DFT results

| Compound | Symmetry | Case | Functional | Result |
|---|---|---|---|---|
| tetragonal BiCr₄LiO₈ | I-4m2 | - | DFT (PBEsol) | highest spin moment of any atom 2.689 μ_B |
| 1T-TiSe2 | P-3m1 | at 1.5 GPa | rev-vdW-DF2 | lowest zone-center optical phonon frequency (negative if imaginary) 141.1 1/cm |